According to G0W0@ωB97X-D3(BJ)//ωB97X-D3(BJ), gaseous Ir(MeCp)(C2H4) (name: (ethylene)(methylcyclopentadienyl)iridium) (remark: not checked against measurements) has a negative of the energy of occupied level 1 relative to vacuum, counted from the highest, degenerate levels grouped of 7.0 eV, a negative of the energy of occupied level 2 relative to vacuum, counted from the highest, degenerate levels grouped of 7.6 eV, a negative of the energy of occupied level 3 relative to vacuum, counted from the highest, degenerate levels grouped of 8.2 eV, a negative of the energy of occupied level 4 relative to vacuum, counted from the highest, degenerate levels grouped of 9.6 eV, a negative of the energy of occupied level 5 relative to vacuum, counted from the highest, degenerate levels grouped of 10.5 eV and a negative of the energy of occupied level 6 relative to vacuum, counted from the highest, degenerate levels grouped of 12.1 eV.

At the RPBE ΔSCF on r2SCAN+rVV10 geometries level, a surface Co atom (bonded to 9 Co, and to 2 C of the adsorbate; 0.1 Å above the adsorbate-free surface's top heavy atom) beside intact adsorbed CoCp2 on bare Co(0001) surface (coverage 1.19 × 10¹⁴ cm⁻²) (remark: its lab check passed, but had no case like this; partly dissociated, with a bond stretched by over 18%; its calibration, in a metal, may not carry over; at best metastable, as a reacted form is lower; about the mean of a spin-split line) shows a Co 2p3/2 binding energy (referenced to the Fermi level, calibrated to one measured line) of 778.09 eV.

According to HSE06, amorphous gallium zinc oxide (1:5 Ga:Zn) with one O replaced by F (mean of 5 replaced O sites, each bonded to 4 Zn) (remark: a learned potential made the glass; not checked against measurements; some of its traps are shallow in r2SCAN, and may ionise in a larger cell) has a (+1/-1) level's depth below the conduction band minimum of -0.30 eV.

At the r²SCAN level, an ordered alloy formed by replacing 1 out of every 16 Ge atoms with Zn in Ge (#227) (charge-neutral Ge15Zn cell with F-43m symmetry, sheared on the (111) plane in the [11-2] direction, remaining stresses relaxed to zero) shows a volumetric strain at a shear strain of 1.4% of 0.0 %, a volumetric strain at a shear strain of 3.5% of 0.0 %, a volumetric strain at a shear strain of 7% of -0.1 %, a volumetric strain at a shear strain of 10.5% of -0.2 %, a volumetric strain at a shear strain of 14% of -0.4 % and a volumetric strain at a shear strain of 17.5% of -0.6 %.

According to PBEsol ΔSCF on r2SCAN+rVV10 geometries, a C atom (in C8H24N4Zr; bonded to 3 H and N; one of 8 alike) of reacted Zr(NMe2)4 (split into C6H18ClN3Zr (with Cl from the slab, with no bond to the surface) and C2H6N (on Si)) on Cl-terminated Si(100)-(2×1) (one Cl per dimer atom) (coverage 0.85 × 10¹⁴ cm⁻²) (remark: not checked against measurements; other products may be lower) has a shift in C 1s binding energy from C bonded to 3 H and N in gas-phase Zr(NMe2)4 (mean over 8 atoms) of 0.09 eV.

According to r2SCAN+rVV10//rev-vdW-DF2, cleavage of chlorine from surface-bound AlCl2F, with AlClF and Cl both staying adsorbed, on Ni2Al3(10-11) terminated by aluminum (remark: this method puts whole depositions too far uphill) has an energy change of the surface reaction, each species adsorbed on its own of 0.19 eV.

According to DD-PBE0 on HSE06 geometries, the aluminum-aluminum pair (AlHf–AlHf) in HfO2 (#29) (charge -1, spin 1/2, about C1 symmetry, nucleus: Hf with 7 O at 2.05 to 2.33 Å, 3.48 Å from the atom with the most spin) (remark: this charge is never the stable one; the electron may be partly the host's own) has a spin density integrated over the atom's Voronoi cell of -0.001 electrons.

According to rev-vdW-DF2, subsurface interstitial N under the Si-terminated PtSi(011) surface (axes b < a < c, 1.3 N atoms/nm², most stable site up to 2.37 Å deep) (remark: a whole plane shifted sideways, so it may depend on the slab's size) has a N vibrational frequency (lowest of three modes, frozen lattice) of 450 cm^-1, a N vibrational frequency (second highest of three modes, frozen lattice) of 625 cm^-1 and a vibrational wavenumber of N in the frozen host (highest of its three modes) of 689 cm^-1.

According to RPBE//r2SCAN+rVV10, the ligand transfer F* + TiCl4 → Cl* + TiFCl3, which hands Cl to a top Ga atom (originally bonded to 3 N and 3 F) on (0001) surface of GaN with an F : top-Ga ratio of 3 : 4 (1.40 nm^2 surface supercell) (remark: not checked against measurements; other bonds change too; the polar slab has an unscreened field) has a reaction energy from the most strongly bound state found to the separated products of 0.88 eV.

According to HSE06 (partly with r2SCAN force constants) + T-matrix and Boltzmann transport, Cl on C's site in 3C-SiC (F-43m) (charge +2, 1 unpaired electron, no free-carrier scattering, 1e20 defects/cm³) (remark: the same calculation in r2SCAN missed its lab check on dopants that give free carriers; the defect's scattering is probably a little low; leaves out scattering by the defect's spin or reorientation; from a small supercell, whose images affect the defect strongly) has an average phonon-defect scattering rate at 2 THz of 0.20 ns⁻¹, an average phonon-defect scattering rate at 3 THz of 1.3 ns⁻¹, an average phonon-defect scattering rate at 4 THz of 6.8 ns⁻¹, an average phonon-defect scattering rate at 6 THz of 230 ns⁻¹, an average phonon-defect scattering rate at 8 THz of 150 ns⁻¹ and an average phonon-defect scattering rate at 12 THz of 97 ns⁻¹.

According to rev-vdW-DF2, MoCl4(ads) → MoCl3(ads) + Cl(ads) on Mo(321) at a CH3 precoverage of 7.2 nm⁻² (cell cross-section 1.11 nm^2) (remark: this method missed its lab check on clean surfaces' barriers; the saddle has no imaginary mode on a rigid slab; the layer rearranges into a higher form than its reference, and a lower one may exist; the search may have missed a lower arrangement of the layer) has a transition-state energy relative to the gas-phase reactant of -2.82 eV and a transition-state energy relative to that on the clean surface, both referenced to the gas phase of 3.09 eV.

At the HSE06 level, an O vacancy with added 2 F near the interface of HfO2/SiO2 on Si(001) (model 2) (0.0 Å beneath the top (001) surface of Si in contact with SiO2, interface 1) (remark: one site in one model; not checked against measurements) shows a binding energy (positive if bound) relative to 2 separate atoms of interstitial F 6.6 Å into the Si (Fermi level at the VBM of Si) of 2.95 eV, a binding energy (positive if bound) relative to 2 separate atoms of interstitial F 6.6 Å into the Si (Fermi level at mid-gap of Si) of 4.07 eV and a binding energy (positive if bound) relative to 2 separate atoms of interstitial F 6.6 Å into the Si (Fermi level at the CBM of Si) of 4.16 eV.

According to r²SCAN, FeAl (Pm-3m) (in tension along [111], other stresses relaxed) (remark: a lower, probably false magnetic state was set aside; run without spin, though a magnetic state lies lower at the highest stress) has a ρv² of the slowest elastic wave at 12.5% elongation of 45.7 GPa and a ρv² of the slowest elastic wave at 15% elongation of 31.8 GPa.

At the PBEsol with a finer k-mesh on r2SCAN+rVV10 geometries level, a shorted capacitor of polar (Pca21) HfO2 (001) between Au(111) electrodes (8 cation planes thick, fcc Au strained to fit the film, abrupt single-domain model, polarization counted from cubic fluorite) (remark: the same calculation in r2SCAN+rVV10 missed its lab check; an electrode reconstructed; includes any change in the interface's bonding) shows a Φ_n(P away from electrode) − Φ_n(P toward electrode) of -0.13 eV.

According to r2SCAN+rVV10, the etch step *RuO + *O → RuO2(g) (the Ru is an adatom, and takes O from the terrace) on Ru(10-10) with 9.8 O per nm² on its terrace (0.92 nm² cell) (remark: not checked against measurements; a structure isn't fully relaxed; another form of the site takes a further ligand with no barrier; its electronic state is in doubt; r2SCAN+rVV10's magnetism here may be an artefact; the open-shell product is less sure) has a reaction energy including product desorption of 3.10 eV.

At the rev-vdW-DF2 level, an ordered monolayer of the alcohol C10H5F17O (R-OH → RO* + ½ H2, R = 1H,1H,2H,2H-perfluorodecyl) on clean platinum (111) surface (packing density 3.75 molecules/nm², 1 per supercell) (remark: this kind of calculation missed its lab check; such changes were mostly too negative) shows a WF shift vs. uncoated substrate of 0.24 eV.

At the rev-vdW-DF2 level, an ordered monolayer of the carboxylic acid C19H38O2 (R-COOH → RCOO* + H*, R = octadecyl, H* on a surface anion) on bare β-Ga2O3(010) (1.46 molecules per nm², 1 per cell) shows a gauche defect count of the molecular tails of 0 per cell, an average number of bonds to the surface of 2 per molecule and an average distance from the adsorbate's O to the surface Ga atoms it is bonded to of 1.94 Å.

At the r2SCAN+rVV10 on r2SCAN geometries level, an extra Sn atom in phosphosilicate glass with one P to eight Si (charge 0, mean over cells' lowest sites) (remark: not checked against measurements; the glass is a bond-switching model) shows a heat of solution relative to bulk Sn of 1.21 eV and a dissolution energy with respect to a free Sn atom of -2.18 eV.

At the LAK on r2SCAN geometries level, an O atom (neighbours Zn at 1.91 Å (which has 4 O), Zn at 1.98 Å (5 O), In at 2.06 Å (3 O); 1.89 Å from the defect) at an O vacancy with one H 4.2 Å away (charge -1; as H on metal; the missing O was bonded to 2 In and 2 Zn; the metals nearest to the vacant site are In at 1.6 Å, Zn at 2.0 Å, Zn at 2.5 Å, In at 3.1 Å and Zn at 3.3 Å) in indium zinc oxide (amorphous, 1 In per 2 Zn) (remark: such values missed their lab check; a learned potential made the glass; it may ionize in a larger cell; metals trap two of the electrons, and in HSE06 such forms are almost never as stable as charge +1) shows a ¹⁷O C_Q of 4.46 MHz and an asymmetry parameter η of the electric field gradient tensor of 0.46.

According to r2SCAN+rVV10, o-ZrO2 (Pca2_1) anion-codoped with N (3.12% of the anion sites) and H (3.12% of the anion sites) (polarization flipped uniformly in a stress-free Zr32O60N2H2 cell, polar layers and nonpolar spacers trading roles) has a volume per cation at the transition state of 34.08 Å3 and a theoretical band gap E_g (at the transition state) of 3.93 eV.

According to LAK with a full core hole on r2SCAN geometries, the O atom (of those within 4 Å) whose 1s level changes most at an O vacancy (charge +2) in amorphous In-Zn oxide (In:Zn = 1:5) (remark: such values missed their lab check; a learned potential made the glass; some sites aren't minima in HSE06; some sites include a lasting rearrangement of the glass) has an E_onset(defect) − E_onset(defect-free) for the O K edge of the same atom, averaged over the 3 sites bound to 2 In and 2 Zn of -0.09 eV, an E_onset(defect) − E_onset(defect-free) for the O K edge of the same atom, averaged over the 11 sites bound to 1 In and 3 Zn of -0.40 eV, a mean O K-edge threshold shift with respect to the defect-free structure at the same site, 9 sites bonded to 4 Zn of 0.11 eV, an O K-edge absorption centroid shift relative to the same atom without the defect, averaged over 25 sites of -0.13 eV, a defect-induced shift of the O K-edge XAS centroid for the same atom (lowest of 25 sites) of -0.80 eV and a maximum signed shift among 25 sites of the O K-edge NEXAFS centroid from that of the same atom in the defect-free cell of 0.35 eV.

According to HSE06//r2SCAN+rVV10, originally adsorbate-free amorphous Al2O3 following an uptake of 14.4 HCl per nm² (1.11 nm^2 surface supercell) (remark: a rebuilt layer, which a real surface needn't reach; one patch of a glass that a learned potential made) has an E_v of the slab's upper half relative to E_vac of -8.80 eV and a conduction band minimum of the slab's upper half relative to vacuum of -2.88 eV.

At the RPBE level, a single Pb adatom on Pd(100) (remark: the same calculation in r2SCAN+rVV10 missed its lab check on barriers; the slab's magnetism may be an artefact) shows an adatom migration barrier for hopping in the most favourable direction of 0.577 eV and an adatom–surface atom exchange barrier, E_ex of 0.913 eV.

According to RPBE//rev-vdW-DF2, CHCHCHCHCCHCH adsorbed on Ni/Si-terminated NiSi(010) (axes b < a < c) (remark: the same calculation in rev-vdW-DF2 missed its lab check) has a ΔE_form (ref. CH4(g) and H2(g)) of 8.96 eV.